{"formula": "CsRbGd2O4", "sg": "P-6m2", "xc": "DFT-r2SCAN", "shear modulus [GPa]": 43, "Young's modulus [GPa]": 109}
{"formula": "Pt2AuSe6", "sg": "C2/m", "xc": "DFT-r2SCAN", "density [g/cm³]": 8.97, "energy above competing phases [meV/atom]": 72, "cohesive energy [eV/atom]": 3.58, "states at Fermi level [per eV per atom]": 0.43}
{"formula": "Be2HfN2", "sg": "P63/mmc", "case": "(0001) surface", "xc": "DFT-r2SCAN", "surface energy [J/m²]": 1.1}
{"formula": "CuSiO3 (copper(II) metasilicate)", "sg": "P2/m, monoclinic", "xc": "r²SCAN+U+rVV10", "net moment [μB per atom]": 0.0}
{"formula": "GeSiSb2As2", "sg": "Pnma, orthorhombic", "xc": "DFT-r2SCAN", "energy of formation [eV per atom]": 0.0}
{"formula": "GaSb2", "sg": "R3m", "xc": "r²SCAN+rVV10", "density [g/cm³]": 5.90, "energy above competing phases [meV/atom]": 77, "cohesive energy [eV/atom]": 2.94}
{"formula": "Cu2Zn2Ge3I12", "sg": "P-1, triclinic", "case": "Ga substituting for Ge (Ga_{Ge})", "xc": "derived from HSE06, and from the study of a defect (r²SCAN+rVV10, against HSE06's band edges)", "distance of the dopant's acceptor level from the nearer band edge [eV]": 1.01}
{"formula": "Ba4Sc3TcO12", "sg": "P4/mmm, tetragonal", "xc": "DFT-r2SCAN", "volume [Å³ per atom]": 14}
{"formula": "Tb6Mg23", "sg": "Fm-3m", "case": "compare: mixture", "xc": "LDA against the same mixture", "energy in LDA above the mixture of its competing phases [meV per atom]": 39}
{"formula": "Mg6VO8", "sg": "Fm-3m, cubic", "xc": "r²SCAN+U", "calculated least direct gap [eV]": 1.11}
{"formula": "SrCe2O4", "sg": "Fd-3m, cubic", "xc": "DFT-r2SCAN", "energy of formation [eV per atom]": -3.4}
{"formula": "MgZr8Al2Pb3SnN4", "sg": "Pm", "xc": "DFT-r2SCAN", "energy above competing phases [meV/atom]": 96, "states at Fermi level [per eV per atom]": 0.32}
{"formula": "K2CuHgInS4", "sg": "C2/c", "xc": "DFT-r2SCAN", "net moment [μB per atom]": 0.0}
{"formula": "Ce6TaN8", "sg": "Fm-3m, cubic", "case": "interstitial He atom (He_{i})", "xc": "DFT-r2SCAN", "binding energy of one added He atom [eV]": -0.29, "volume that one added He atom takes up [Å³]": 1.0, "change of the cell's net moment with one He atom added [μB]": 0.06}
{"formula": "Ca4ScGaAl2O10", "sg": "P2_1/c, monoclinic", "xc": "DFT-HSE06", "density [g/cm³]": 3.68, "energy above competing phases [meV/atom]": 21}
{"formula": "TaO(AsO4)", "sg": "Pnma, orthorhombic", "xc": "DFT-r2SCAN", "electronic permittivity by r2SCAN": 3.54}